DFT results

| crystal | space group | system | functional | remark | result |
|---|---|---|---|---|---|
| wurtzite AlN | P63mc | Sc on Al's site next to interstitial H, charge +1, atom: N with 1 H at 1.03 Å, 3 Al at 1.96 to 1.99 Å and 1 Sc at 2.13 Å, 1.0 Å from the defect | r²SCAN | - | net Bader charge on N in the ground state -2.06 e; Δq_Bader(N) relative to the pristine bulk 0.34 e |
| bare monoclinic-phase ZrO2 (-111) substrate | - | N atom (bonded to 2 C and Zr, and to Zr of the surface; one of 2 alike) of intact adsorbed Zr(NMe2)4, adsorption density 0.75 nm⁻² | r2SCAN on r2SCAN+rVV10 geometries | at best metastable, as a reacted form is lower | net Bader charge of the nitrogen atom in the ground state -1.32 e; Bader charge of N with the core hole (hole charge included) -1.22 e; core-hole-induced increase in the adsorbate's Bader electron count (overestimates CT) 0.22; range of initial-state N 1s core-level shifts among like atoms (max − min) 0.28 eV |
| Si2N2O | Cmc21 | P on Si's site next to P on Si's site, charge -2 | r²SCAN | - | Bader charge of one N atom 3.7 Å from the defect center -2.32 e; Bader charge of one N atom 4.1 Å from the defect center -2.25 e; Bader charge of one N atom 4.5 Å from the defect center -2.30 e; Bader charge of one Si atom 4.7 Å from the defect center 3.08 e |
| β-silicon nitride | - | Mg(Si)–Hf(Si) complex, charge state 0 | r²SCAN | - | Bader charge of one N atom 3.2 Å from the defect center -2.31 e; average Bader charge of 2 N atoms 3.3 Å from the defect center (lower-valued of 2 types at that distance) -2.30 e; net Bader charge of one nitrogen atom located 3.3 Å from the center of the defect, for the higher-valued of 2 kinds of site there -2.13 e; Bader charge of one Si atom 3.4 Å from the defect center 3.06 e; 2-atom average of the Si net atomic charge (Bader) at 4.0 Å from the defect center 3.09 e; 2-atom average of the Si net atomic charge (Bader) at 4.4 Å from the defect center 3.08 e |
| α-gallium(III) nitride | - | F(N)–Be(Ga) complex, charge state +1 | r²SCAN | - | 3-atom average of the N net atomic charge (Bader) at 2.3 Å from the defect center -1.78 e; 2-atom average of the Ga net atomic charge (Bader) at 2.7 Å from the defect center 1.64 e; Bader charge of one Ga atom 2.8 Å from the defect center 1.64 e; 2-atom average of the N net atomic charge (Bader) at 3.4 Å from the defect center -1.60 e; 2-atom average of the Ga net atomic charge (Bader) at 3.7 Å from the defect center 1.61 e; 2-atom average of the N net atomic charge (Bader) at 3.9 Å from the defect center -1.61 e |
| OH-terminated m-HfO2(001) (7.6 bridging OH nm⁻²) | - | N atom (in C2H6HfN; bonded to 2 C and Hf) of the adsorbed product of the step O-H* + (O)2Hf(NMe2)2* → (O)3Hf(NMe2)* + HNMe2 (earlier: Hf(NMe2)4 binds at O-H and loses NMe2 as HNMe2, then the grafted group loses NMe2 as HNMe2 to another O-H), adsorption density 0.95 nm⁻² | r2SCAN on r2SCAN+rVV10 geometries | the product may have lower forms | net Bader charge of the nitrogen atom in the ground state -1.33 e; Bader charge of N with the core hole (hole charge included) -1.21 e; core-hole-induced increase in the adsorbate's Bader electron count (overestimates CT) 0.24 |
| Cu(111) (clean surface) | - | N atom (bonded to 2 C and Zr, and to Cu of the surface; one of 2 alike) of intact adsorbed Zr(NMe2)4, adsorption density 0.67 nm⁻² | r2SCAN on r2SCAN+rVV10 geometries | - | net Bader charge of the nitrogen atom in the ground state -1.25 e; Bader charge of N with the core hole (hole charge included) -1.20 e; core-hole-induced increase in the adsorbate's Bader electron count (overestimates CT) 0.50 |
| bare Al(111) | - | N atom (in C6H14N; bonded to 2 C, and to Al of the surface) of the adsorbed product of the step SiH3(NiPr2) → SiH3* + NiPr2*, coverage 0.91 per nm² | r2SCAN on r2SCAN+rVV10 geometries | the product may have lower forms | net Bader charge of the nitrogen atom in the ground state -1.47 e; Bader charge of N with the core hole (hole charge included) -1.30 e; core-hole-induced increase in the adsorbate's Bader electron count (overestimates CT) 0.44 |
| single N atom inserted into amorphous Ir45Ta55 | - | one periodic cell, energetically preferred site, d(Ta) = 2.07, 2.08, 2.16, 2.21, 2.29, 2.42 Å | r²SCAN | a learned potential made the glass | partial charge on nitrogen from Bader analysis -1.76 e; partial atomic volume Ω_N (rough estimate) 5.2 Å^3; largest displacement magnitude among host atoms (on Ir) 0.48 Å |
| TiN(111) with a complete NH monolayer at the would-be N positions | - | surface N atom (bonded to H and 3 Ti, and to Ga of the adsorbate; 0.2 Å above the adsorbate-free surface's top heavy atom) beside the adsorbed product of the step N-H* + GaMe3 → N-GaMe2* + CH4, adsorption density 1.08 nm⁻² | r2SCAN on r2SCAN+rVV10 geometries | an idealized termination; the product may have lower forms | net Bader charge of the nitrogen atom in the ground state -1.54 e; Bader charge of N with the core hole (hole charge included) -1.38 e |
| cubic scandia | Ia-3, #206 | H(i)–N(O) complex, charge 0, atom: N with 1 H at 1.03 Å, 4 Sc at 2.14 to 2.21 Å and 1 O at 2.76 Å, part of the defect | r²SCAN | - | net Bader charge on N in the ground state -1.68 e |
| 2H-tungsten diselenide | - | Ta(W)–N(Se) complex, 2H polytype, at the measured lattice, charge 0, atom: N with 2 W at 2.00 Å and 1 Ta at 2.02 Å, part of the defect | r²SCAN | - | net Bader charge on N in the ground state -1.27 e |